formula & functional & remark & result & measured \\
\hline
β-Ga$_2$O$_3$/β-Al$_{0.25}$In$_{0.5}$Ga$_{1.25}$O$_3$ interface, (010) orientation, at the in-plane lattice constant of β-Al$_{0.5}$In$_{0.5}$GaO$_3$ & a dielectric-dependent hybrid + SOC & this method failed a lab check: barrier for holes & valence band lineup (β-Ga$_2$O$_3$ measured from β-Al$_{0.25}$In$_{0.5}$Ga$_{1.25}$O$_3$) -0.0593 eV & - \\
R-3m TlBiTe2(0001) on R-3m CaGa2As2(10-14) & r²SCAN+rVV10 with HSE06 band edges & - & valence band lineup (TlBiTe$_2$ measured from CaGa$_2$As$_2$) -1.29 eV; conduction band lineup (TlBiTe$_2$ measured from CaGa$_2$As$_2$) -1.49 eV & - \\
Fm-3m Au(111) on P63/mmc GaSe(0001) & r²SCAN+rVV10 & this method failed a lab check: work of separation & work of separation (WoS) 0.492 J/m^2 & - \\
monoclinic TaTe$_2$(20-1) contact to rhombohedral La$_4$Ti$_3$O$_{12}$(01-12) & r²SCAN+rVV10 with HSE06 band edges & this method failed a lab check: a barrier's change between two metals on one substrate & Schottky barrier height for electrons 3.39 eV; Schottky barrier height for holes 1.10 eV & - \\
orthorhombic MgTe$_2$O$_5$(001)/cubic BaSnO$_3$(110) heterointerface & r²SCAN+rVV10 with HSE06 band edges & - & valence band lineup (MgTe$_2$O$_5$ measured from BaSnO$_3$) 1.23 eV; conduction band lineup (MgTe$_2$O$_5$ measured from BaSnO$_3$) 1.92 eV & - \\
Rh(111)/ZnTiO$_3$(0001) (ilmenite type) interface & r²SCAN+rVV10 & this method failed a lab check: a work of adhesion's change between two substrates & interfacial cleavage energy 1.32 J/m^2; work of adhesion (limited to the metal's work of cohesion) 1.32 J/m^2; Young contact angle θ$_Y$ 120 ° & - \\
tetragonal Bi$_2$O$_2$Te(103)/rhombohedral KBiS$_2$(10-14) heterointerface & r²SCAN+rVV10 with HSE06 band edges & - & valence band lineup (Bi$_2$O$_2$Te measured from KBiS$_2$) 1.12 eV; conduction band lineup (Bi$_2$O$_2$Te measured from KBiS$_2$) -0.369 eV & - \\
tetragonal Cu$_2$S(102)/hexagonal CdS(10-10) heterointerface & r²SCAN+rVV10 with HSE06 band edges & - & valence band lineup (Cu$_2$S measured from CdS) 1.29 eV; conduction band lineup (Cu$_2$S measured from CdS) 0.416 eV & the interface of CdS with Cu2S: conduction band offset 0 eV (in size, XPS) \\
Im-3m Mo(100) on Fm-3m LaSe(100) & r²SCAN+rVV10 & - & work of separation (WoS) 2.32 J/m^2; minimum distance across the interface d$_{min}$ 2.82 Å; contact potential difference Φ(Mo) − Φ(LaSe) 1.70 eV & - \\
amorphous SiO$_2$/HfO$_2$ stack with an oxide layer whose cations are 75% holmium and 25% scandium & r²SCAN & a learned potential made the glass & ΔV$_{th}$ -0.312 V; added stack thickness Δt 2.36 Å; energy per cation with respect to the bulk crystalline oxide 0.040 eV & - \\
Ho/InAlP$_2$(001) stack & r²SCAN with HSE06 band edges & this method failed a lab check: a barrier's change between two contacts on one III–V crystal; this method failed a lab check: a barrier's change between two nitrides or other such compounds on Si or Ge; 4f levels left out & Schottky barrier height for electrons 0.490 eV; Schottky barrier height for holes 1.74 eV & - \\
P63/mcm Ti5Si3(0001) on C2/c YNbO4(22-1) & r²SCAN+rVV10 & - & minimum distance across the interface d$_{min}$ 1.90 Å; interfacial dipole energy -0.983 eV & - \\
rhombohedral Ti$_5$Al$_2$C$_3$(0001) grown on cubic ErMg(110), lattice match 3 & r²SCAN+rVV10 & - & work of separation (WoS) 2.96 J/m^2; minimum distance across the interface d$_{min}$ 3.02 Å; contact potential difference Φ(Ti$_5$Al$_2$C$_3$) − Φ(ErMg) 1.00 eV & - \\
cubic Pt(110) grown on cubic LiZnN(110) & r²SCAN+rVV10 & this method failed a lab check: work of separation & work of separation (WoS) 2.69 J/m^2 & - \\
TiSi/AlP(001) stack & r²SCAN with HSE06 band edges & this method failed a lab check: a barrier's change between two contacts on one III–V crystal; this method failed a lab check: a barrier's change between two nitrides or other such compounds on Si or Ge & Schottky barrier height for electrons 0.503 eV; Schottky barrier height for holes 1.75 eV & - \\
Pnma LaScO3(100) on Fd-3m MgAl2O4(110) & r²SCAN+rVV10 & - & work of separation (WoS) 2.83 J/m^2; minimum distance across the interface d$_{min}$ 1.80 Å; interfacial dipole energy -0.632 eV & - \\